DFT results

When Sr4PI5 in C2/m is calculated with r²SCAN+rVV10, the electron density-of-states effective mass is 1.3 m_e, the CB effective density of states at 300 K is 3.8e+19 per cm³, the ΔE to next CB is 0.32 eV, the hole effective mass m_h* is 1.4 m_e, the hole DOS mass m_dh is 2.4 m_e and the effective density of states at the valence band edge at 300 K is 9.1e+19 per cm³.

We ran r²SCAN+U on LaBi3Cr4O12 in Pm and found that its electron density-of-states effective mass is 1.9 m_e, its CB effective density of states at 300 K is 6.7e+19 per cm³, its CB1–CB2 separation within the CBM spin channel is 0.00 eV, its hole effective mass m_h* is 1.9 m_e, its hole DOS mass m_dh is 2.4 m_e and its effective density of states at the valence band edge at 300 K is 9.3e+19 per cm³.

When Mg3InGaO6 in R3m is calculated with r²SCAN, the electron density-of-states effective mass is 0.32 m_e, the CB effective density of states at 300 K is 4.6e+18 per cm³, the ΔE to next CB is 1.11 eV, the hole effective mass m_h* is 2.4 m_e, the hole DOS mass m_dh is 13 m_e and the effective density of states at the valence band edge at 300 K is 1.2e+21 per cm³.

When Ba2FeUO6 in Fm-3m is calculated with r²SCAN+U, the electron density-of-states effective mass is 8.6 m_e, the CB effective density of states at 300 K is 6.4e+20 per cm³, the CB1–CB2 separation within the CBM spin channel is 0.00 eV, the absolute energy difference between the majority- and minority-spin conduction band edges is 1.03 eV, the hole DOS mass m_dh is 34 m_e and the effective density of states at the valence band edge at 300 K is 4.9e+21 per cm³.

When CaFeGe2O6 in P21/c is calculated with r²SCAN+U, the electron density-of-states effective mass is 0.40 m_e, the CB effective density of states at 300 K is 6.3e+18 per cm³, the CB1–CB2 separation within the CBM spin channel is 1.37 eV, the hole effective mass m_h* is 44 m_e, the hole DOS mass m_dh is 17 m_e and the effective density of states at the valence band edge at 300 K is 1.7e+21 per cm³.

We ran r²SCAN+rVV10 on KLiCe2Se4 in Cmcm and found that its electron density-of-states effective mass is 1.2 m_e, its CB effective density of states at 300 K is 3.2e+19 per cm³, its CB1–CB2 separation within the CBM spin channel is 0.00 eV, its hole DOS mass m_dh is 29 m_e, its effective density of states at the valence band edge at 300 K is 3.9e+21 per cm³ and its separation of the two highest valence bands in the VBM spin channel is 0.00 eV.

We ran r²SCAN+rVV10 on Y2Ag2Te3Se in Cm and found that its electron density-of-states effective mass is 1.0 m_e, its CB effective density of states at 300 K is 2.5e+19 per cm³, its ΔE to next CB is 0.26 eV, its hole effective mass m_h* is 0.42 m_e, its hole DOS mass m_dh is 0.41 m_e and its effective density of states at the valence band edge at 300 K is 6.5e+18 per cm³.

When Li4Ta3NbO12 in R3 is calculated with r²SCAN, the electron density-of-states effective mass is 8.3 m_e, the CB effective density of states at 300 K is 6e+20 per cm³, the ΔE to next CB is 0.00 eV, the hole effective mass m_h* is 3.9 m_e, the hole DOS mass m_dh is 6.2 m_e and the effective density of states at the valence band edge at 300 K is 3.9e+20 per cm³.

We ran r²SCAN on Sr2PtSnO6 in P21/c and found that its electron density-of-states effective mass is 1.9 m_e, its CB effective density of states at 300 K is 6.7e+19 per cm³, its ΔE to next CB is 0.00 eV, its hole effective mass m_h* is 1.9 m_e, its hole DOS mass m_dh is 3.5 m_e and its effective density of states at the valence band edge at 300 K is 1.6e+20 per cm³.

We ran r²SCAN+U on FeSO4·2H2O in Pccn and found that its electron density-of-states effective mass is 23 m_e, its CB effective density of states at 300 K is 2.7e+21 per cm³, its CB1–CB2 separation within the CBM spin channel is 0.00 eV, its hole DOS mass m_dh is 34 m_e, its effective density of states at the valence band edge at 300 K is 5e+21 per cm³ and its separation of the two highest valence bands in the VBM spin channel is 0.00 eV.

When Rb2LiYbF6 in Fm-3m is calculated with r²SCAN, the electron density-of-states effective mass is 21 m_e, the CB effective density of states at 300 K is 2.4e+21 per cm³, the CB1–CB2 separation within the CBM spin channel is 4.92 eV, the absolute energy difference between the majority- and minority-spin conduction band edges is 4.95 eV, the hole DOS mass m_dh is 36 m_e and the effective density of states at the valence band edge at 300 K is 5.3e+21 per cm³.

When TlAgSr2Br6 in R3 is calculated with r²SCAN+rVV10, the electron density-of-states effective mass is 0.87 m_e, the CB effective density of states at 300 K is 2e+19 per cm³, the ΔE to next CB is 1.17 eV, the hole effective mass m_h* is 2.1 m_e, the hole DOS mass m_dh is 4.8 m_e and the effective density of states at the valence band edge at 300 K is 2.6e+20 per cm³.

When C22H36N4O8 in P-1 is calculated with r²SCAN+rVV10, the electron density-of-states effective mass is 6.5 m_e, the CB effective density of states at 300 K is 4.2e+20 per cm³, the ΔE to next CB is 0.12 eV, the hole DOS mass m_dh is 16 m_e, the effective density of states at the valence band edge at 300 K is 1.6e+21 per cm³ and the energy separation ΔE to the next valence band is 0.11 eV.

When YAg2InS4 in Imma is calculated with r²SCAN, the electron density-of-states effective mass is 0.31 m_e, the CB effective density of states at 300 K is 4.3e+18 per cm³, the ΔE to next CB is 0.02 eV, the hole effective mass m_h* is 0.71 m_e, the hole DOS mass m_dh is 1.4 m_e and the effective density of states at the valence band edge at 300 K is 4.3e+19 per cm³.

When Sr2Cu2ZrS5 in C2/m is calculated with r²SCAN, the electron density-of-states effective mass is 0.74 m_e, the CB effective density of states at 300 K is 1.6e+19 per cm³, the ΔE to next CB is 1.34 eV, the hole effective mass m_h* is 0.84 m_e, the hole DOS mass m_dh is 0.94 m_e and the effective density of states at the valence band edge at 300 K is 2.3e+19 per cm³.

We ran r²SCAN+rVV10 on Tl3DyAc2Te6 in C2/m and found that its electron density-of-states effective mass is 2.0 m_e, its CB effective density of states at 300 K is 7.4e+19 per cm³, its ΔE to next CB is 0.17 eV, its hole effective mass m_h* is 0.28 m_e, its hole DOS mass m_dh is 0.26 m_e and its effective density of states at the valence band edge at 300 K is 3.4e+18 per cm³.

When InAsS4 in I-4 is calculated with r²SCAN+rVV10, the electron density-of-states effective mass is 0.86 m_e, the CB effective density of states at 300 K is 2e+19 per cm³, the ΔE to next CB is 1.28 eV, the hole effective mass m_h* is 1.2 m_e, the hole DOS mass m_dh is 1.8 m_e and the effective density of states at the valence band edge at 300 K is 6.2e+19 per cm³.

When C9H4Cl3IO in P-1 is calculated with r²SCAN+rVV10, the electron density-of-states effective mass is 3.6 m_e, the CB effective density of states at 300 K is 1.7e+20 per cm³, the ΔE to next CB is 0.05 eV, the hole effective mass m_h* is 3.5 m_e, the hole DOS mass m_dh is 3.3 m_e and the effective density of states at the valence band edge at 300 K is 1.5e+20 per cm³.

When NaAgPuCl6 in P-31c is calculated with r²SCAN+rVV10, the electron density-of-states effective mass is 14 m_e, the CB effective density of states at 300 K is 1.4e+21 per cm³, the CB1–CB2 separation within the CBM spin channel is 0.00 eV, the absolute energy difference between the majority- and minority-spin conduction band edges is 1.11 eV, the hole effective mass m_h* is 5.4 m_e and the hole DOS mass m_dh is 5.4 m_e.

When K3TiOF5 in Cm is calculated with r²SCAN, the electron density-of-states effective mass is 25 m_e, the CB effective density of states at 300 K is 3.2e+21 per cm³, the ΔE to next CB is 0.75 eV, the hole DOS mass m_dh is 44 m_e, the effective density of states at the valence band edge at 300 K is 7.4e+21 per cm³ and the energy separation ΔE to the next valence band is 0.00 eV.

When Cs3PdCl7 in P4/mbm is calculated with r²SCAN+rVV10, the electron density-of-states effective mass is 12 m_e, the CB effective density of states at 300 K is 1e+21 per cm³, the ΔE to next CB is 0.00 eV, the hole effective mass m_h* is 4.0 m_e, the hole DOS mass m_dh is 18 m_e and the effective density of states at the valence band edge at 300 K is 1.9e+21 per cm³.

We ran r²SCAN+U on Cd6FeO8 in I4/mmm and found that its electron density-of-states effective mass is 1.3 m_e, its CB effective density of states at 300 K is 3.7e+19 per cm³, its CB1–CB2 separation within the CBM spin channel is 3.16 eV, its absolute energy difference between the majority- and minority-spin conduction band edges is 0.32 eV, its hole effective mass m_h* is 0.99 m_e and its hole DOS mass m_dh is 1.1 m_e.

When C14H16N2OS in P21 is calculated with r²SCAN+rVV10, the electron density-of-states effective mass is 14 m_e, the CB effective density of states at 300 K is 1.3e+21 per cm³, the ΔE to next CB is 0.00 eV, the hole effective mass m_h* is 16 m_e, the hole DOS mass m_dh is 11 m_e and the effective density of states at the valence band edge at 300 K is 9.6e+20 per cm³.

We ran r²SCAN on YAl2N3 in Cmc21 and found that its electron density-of-states effective mass is 0.69 m_e, its CB effective density of states at 300 K is 1.4e+19 per cm³, its ΔE to next CB is 0.94 eV, its hole effective mass m_h* is 1.5 m_e, its hole DOS mass m_dh is 1.5 m_e and its effective density of states at the valence band edge at 300 K is 4.4e+19 per cm³.